At the r²SCAN level, Pt9In2Bi (space group No. 123) shows a width of the hyperbolic frequency range of 0.00 eV and a mean interband ε″ (800–2500 nm) of 36.

At the r²SCAN level, Ba2RhPt3Ge4 (space group No. 115) shows a width of the hyperbolic frequency range of 0.00 eV and a mean interband ε″ (800–2500 nm) of 33.

At the r²SCAN level, Ba3Ag4Sn2 (space group No. 12) shows a width of the hyperbolic frequency range of 0.35 eV and a mean interband ε″ (800–2500 nm) of 28.

According to r²SCAN, LaYIrGa (space group Amm2) has a width of the hyperbolic frequency range of 0.00 eV and a mean interband ε″ (800–2500 nm) of 32.

At the r²SCAN level, Cu3ZnGe (space group No. 2) shows a width of the hyperbolic frequency range of 0.00 eV and a mean interband ε″ (800–2500 nm) of 61.

At the r²SCAN level, Ni6SnSb (space group Pmm2) shows a width of the hyperbolic frequency range of 0.00 eV and a mean interband ε″ (800–2500 nm) of 32.

According to r²SCAN, LaNi3In6 (space group No. 59) has a width of the hyperbolic frequency range of 0.00 eV and a mean interband ε″ (800–2500 nm) of 33.

According to r²SCAN, SrCuZnGa2 (space group No. 119) has a width of the hyperbolic frequency range of 0.00 eV and a mean interband ε″ (800–2500 nm) of 23.